Calculated properties

HSE06 ΔSCF on r2SCAN+rVV10 geometries gives a Sn atom (in C6H18N3Sn; bonded to 3 N, and to O of the surface) of the adsorbed product of the step O-H* + Sn(NMe2)4 → O-Sn(NMe2)3* + HNMe2 on amorphous SiO2 with 4.1 OH groups/nm² (coverage = 0.69/nm2) (remark: its lab check passed, but had no case like this; one small patch, and a learned potential made the glass; the surface is metastable, as it has a lower form; its calibration, in a metal, may not carry over; the product may have lower forms) a binding energy E_b of the tin 3d5/2 level with respect to the vacuum level of the surface without adsorbates (calibrated to one measured line) of 492.75 eV.